r2SCAN gives tetragonal GaCrRu2 (P4/mmm) a minimum ruthenium–chromium bond distance d_min of 2.57 angstrom and a minimum ruthenium–gallium bond distance d_min of 2.60 angstrom.